{"compound": "tetragonal GeNiPtSi", "space_group": "P4mm", "system": "(110) surface plane, 9.5 Å film", "method": "DFT-PBEsol", "surface energy [J/m²]": 0.78}
{"compound": "orthorhombic MoRuSi2", "space_group": "Pmm2", "method": "PET-OMat-S (machine-learned potential)", "volume [Å³ per atom]": 14.1}
{"compound": "orthorhombic AlBN2", "space_group": "#26", "system": "Zn at the B position, sublattice concentration 1/16", "method": "DFT-r2SCAN", "lattice constant a [Å]": 2.845, "lattice constant b [Å]": 5.030, "lattice constant c [Å]": 4.591, "mean distance from the doped site to its 4 nearest neighbours [Å]": 1.961, "change in volume per atom [%]": 2.086}
{"compound": "rhombohedral AlGaO6Sc2", "space_group": "R3", "system": "neutral V_Sc defect (site 1 of 2), 40-atom cell, from the pure elements", "method": "DFT-r2SCAN", "formation energy [eV]": 13.40}
{"compound": "CsRbCl2", "space_group": "P4/mmm", "system": "(110) surface, 10.1 Å film", "method": "PBE+D3(BJ)", "remark": "doubtful: it includes the strain energy of another functional's geometry", "surface energy [J/m²]": 0.16}
{"compound": "ThAl2", "space_group": "Fd-3m", "method": "DFT-PBEsol", "density of states within about 0.4 eV of the Fermi level [states/eV per atom]": 0.833}
{"compound": "orthorhombic IrSbTe", "space_group": "Pca2_1", "system": "(100) surface plane, 12.8 Å film", "method": "DFT-r2SCAN", "remark": "doubtful: it includes the strain energy of another functional's geometry", "surface energy [J/m²]": 1.10}
{"compound": "trigonal ordered GaSe0.5S0.5", "space_group": "P3m1", "method": "PBE+D3(BJ)", "lattice constant a [Å]": 3.682, "lattice constant c [Å]": 15.59, "density [g/cm³]": 4.545, "mean distance to the nearest neighbour [Å]": 2.408, "mean spacing of the layers [Å]": 7.795}
{"compound": "rhombohedral GST124", "space_group": "R3m", "system": "two-dimensional crystal, 2 layers", "method": "SCAN", "remark": "doubtful", "ionization potential [eV]": 4.31}
{"compound": "PbF2", "space_group": "Fm-3m", "system": "(111) surface, 3.5 Å film", "method": "DFT (LDA)", "electron affinity [eV]": 3.71}
{"compound": "orthorhombic B4ThW", "space_group": "Cmmm", "system": "Mn_W defect, 1 in 4", "method": "DFT-r2SCAN", "substitution energy [eV]": 0.04}
{"compound": "CsCl-type HgLi", "system": "neutral H_i defect, 32-atom cell, Hg-rich", "method": "DFT-PBEsol", "formation energy [eV]": 0.45}
{"compound": "ordered Al0.5Ga0.5Te", "system": "Pb_Ga defect in a sheet, 20% Pb", "method": "PBEsol+D3(BJ)", "electron affinity [eV]": 4.13}
{"compound": "AlGaAs2", "space_group": "P4/mmm", "system": "Zn substituting for Al, 1 in 8", "method": "SevenNet-0 (machine-learned potential)", "substitution energy [eV]": 0.27}
{"compound": "monoclinic PtS4Sn", "space_group": "C2/m", "system": "two-dimensional crystal, 2 layers", "method": "r2SCAN+rVV10", "ionization potential [eV]": 6.32}
{"compound": "vysotskite (palladium sulfide)", "system": "As_S defect, 1 in 16", "method": "DFT-PBEsol", "remark": "doubtful: the moment doesn't fit the electron count, so bands are partly filled on this k-mesh", "net spin moment of the cell [μB]": 0.523, "largest spin moment on one atom [μB]": 0.057}